Simulation summary

## In$_{2}$GaAlN$_{4}$ [Pc], +1.6% biaxial strain in the (001) plane
PBE results
total energy per atom referenced to zero strain: 6.912 meV per atom
avg. in-plane stress (+ = tension): 5.034 GPa